crystal	system	functional	remark	result
amorphous SiO2 with 4.1 Si-CH3 per nm²	etch step (*O)3Si(CH3) + H2O(g) → (*O)3Si(OH) + CH4(g) (H2O replacing CH3), at the Si that starts bonded to O at 1.62, O at 1.64, O at 1.67 and C at 1.85 Å, whose 1.85 Å bond breaks, 1.45 nm² cell	HSE06-D3(BJ)//r²SCAN+rVV10 with a CCSD(T) cluster correction	not checked against measurements; may include the release of crowding strain; one patch of a glass that a learned potential made; one site of one small amorphous model	overall reaction energy (isolated reactants to isolated products) -1.21 eV; reaction energy from separated reactants to adsorbed products -1.45 eV; desorption energy of the gas-phase product 0.24 eV
C2H4(ads) → CH2CH(ads) + H(ads) on Si-terminated Mo3Si(110)	-	rev-vdW-DF2	not checked against measurements	surface reaction energy ΔE, each adsorbate in its own cell 0.15 eV
MoO(ads) → Mo(ads) + O(ads) on C-covered Mo(110) (7.1 C atoms/nm²)	A = 1.12 nm²	rev-vdW-DF2	this method puts whole depositions too far uphill; the surface itself rearranges; the layer rearranges into a higher form than its reference, and a lower one may exist; the layer rearranges into a lower form than its reference; the layer has a lower arrangement that the search missed; the search may have missed a lower arrangement of the layer; may include a further rebuilding of the surface	surface reaction energy ΔE, each adsorbate in its own cell -0.01 eV
the reaction Rh(CH2CHCH2)2* + O* → Rh(CH2CHCH2)* + CH2CH(CH2)O* on Rh(211)	-	rev-vdW-DF2	this method puts whole depositions too far uphill	surface reaction energy ΔE, each adsorbate in its own cell 0.84 eV
F-terminated α-Al2O3(0001) (15.3 F/nm²)	ligand transfer F* + CCl4 → Cl* + CFCl3, which hands Cl to a top Al atom (originally bonded to 3 O and 3 F), cell area 1.37 nm²	HSE06-D3(BJ)//r²SCAN+rVV10	not checked against measurements; a surface atom is also pulled from its site	reaction energy from the separated reactants to the adsorbed products, before desorption 2.14 eV
amorphous Si3N4 with 4.3 NH2 and 4.3 NH per nm²	reaction N-H* + Ta(NtBu)(NMe2)3 → N-Ta(NtBu)(NMe2)2* + HNMe2 (Ta(NtBu)(NMe2)3 = (tert-butylimido)tris(dimethylamido)tantalum), 1.16 nm² cell	ωB97M-V//r²SCAN+rVV10	not checked against measurements; its edge-sharing tetrahedra may be unusually reactive; one patch of a glass that a learned potential made; the slab has a lower form	reaction energy with the products still adsorbed, referenced to the separated reactants -1.61 eV; overall reaction energy, separated reactants to separated products -0.95 eV; by-product desorption energy 0.66 eV
Ru(CH2CHCHCH)(CO)3* → Ru(CO)3* + CH2CHCHCH* on Ru(0001)	-	RPBE//rev-vdW-DF2	this method puts whole depositions too far uphill	surface reaction energy ΔE, each adsorbate in its own cell -0.17 eV
Mo(NH2)Cl_ads + H_ads → Mo(NH2)_ads + HCl_ads on Mo2N(001) (β phase, Mo/N-terminated)	-	r²SCAN+rVV10//rev-vdW-DF2	this method puts whole depositions too far uphill; the program warned about an electronic state	surface reaction energy ΔE, each adsorbate in its own cell 2.72 eV
the reaction CH3N(CH2)CH2C(CH2)O* + O* → CH2N(CH2)CH2C(CH2)O* + OH* on Cu(111)	-	RPBE//rev-vdW-DF2	not checked against measurements	surface reaction energy ΔE, each adsorbate in its own cell -0.05 eV
W(110) with 0.9 O/nm² on the terrace	etch step *W + *O → WO(g) (the W is an adatom, and takes O from the terrace), cell area 1.13 nm²	rev-vdW-DF2//r²SCAN+rVV10	not checked against measurements; its electronic state is in doubt	E_rxn to the isolated products 6.89 eV; E_des of the gaseous product 6.12 eV; ΔE_des of the volatile product from its most stable adsorbed configuration located 6.39 eV
the reaction Ir(CH2CHCH2)(CO)2* → Ir(CO)2* + CH2CHCH2* on Ir(211)	-	RPBE//rev-vdW-DF2	this method puts whole depositions too far uphill	surface reaction energy ΔE, each adsorbate in its own cell -0.91 eV
reaction Ni(tmeda)Cl2* + SiH3* → Ni(tmeda)Cl* + SiH3Cl* on Ni/Si-terminated NiSi(111)	tmeda: tetramethylethylenediamine	rev-vdW-DF2	this method puts whole depositions too far uphill	surface reaction energy ΔE, each adsorbate in its own cell -0.80 eV
elementary step SiCl2I2* + * → SiCl2I* + I* on C54-TiSi2(111) with Si termination	-	RPBE//rev-vdW-DF2	not checked against measurements	surface reaction energy ΔE, each adsorbate in its own cell -0.97 eV
Cu2O(100) with 5.6 bridging OH per nm² (a model of copper's native oxide)	reaction aniline → NHPh* + H* (by N-H scission), 1.43 nm² cell	optB88-vdW//r²SCAN+rVV10	not checked against measurements	reaction energy with the products still adsorbed, referenced to the separated reactants -0.85 eV
the reaction AlI2* → AlI* + I* on Al/Ir-terminated IrAl(110)	-	optB88-vdW//rev-vdW-DF2	this method puts whole depositions too far uphill	surface reaction energy ΔE, each adsorbate in its own cell -0.43 eV
CH2NH* → CH2* + NH* on Al-terminated Al3Ti(110)	-	rev-vdW-DF2	not checked against measurements	surface reaction energy ΔE, each adsorbate in its own cell -1.08 eV
otherwise clean Si(001) surface in its 2×1 reconstruction under +3.0% in-plane strain	reaction SiH2* → SiH* + H* (decomposition of an adsorbed fragment; the group's H moves to a surface Si atom that is two bonds from its site) bridging the two atoms of one dimer (Si and Si), surface supercell of 2.51 nm²	rev-vdW-DF2//r²SCAN+rVV10	not checked against measurements; a bare dimer is flat rather than buckled in some state; on this stretched face a flat dimer may be lower; the path was followed in a higher electronic state	reaction energy, E(products) − E(reactants) 0.23 eV
the reaction TaCl5* + AlI3* → AlClI3* + TaCl4* on Al-terminated Al3Ta(110)	-	rev-vdW-DF2	this method puts whole depositions too far uphill; a bond is so stretched that an adsorbate may be little more than its pieces; the program warned about an electronic state	surface reaction energy ΔE, each adsorbate in its own cell -0.38 eV
GaN(0001), with OH on three in four of the top Ga atoms and H2O on the rest	reaction O-H* + MoO2Cl2 → O-MoO2Cl* + HCl (first ligand exchange), 1.05 nm² cell	ωB97M-V//r²SCAN+rVV10	not checked against measurements; the polar slab has an unscreened field	ΔE_rxn from the separated reactants to the separated products, at the most favourable site found -0.93 eV
reaction Co(CH2CHCH2)* + H* → Co* + CH3CHCH2* on Al/Co-terminated CoAl(110)	-	RPBE//rev-vdW-DF2	this method puts whole depositions too far uphill; the program warned about an electronic state; may include the slab's own magnetism	surface reaction energy ΔE, each adsorbate in its own cell 0.32 eV
phosphosilicate glass with one P to eight Si (modelled as Si32P4O74)	reaction Si-O + H2 → Si-H + H-O of one molecule with one Si-O bond, at one 1.62 Å bond picked as typical, with the attacked Si bonded to 4 O, and the leaving O to 2 Si at an angle of 137° to the bond	r²SCAN+rVV10	this method missed its lab check on reaction energies; the glass is a bond-switching model	energy change on reaction, starting from the free gas and the gas-free glass (negative when favoured) 1.08 eV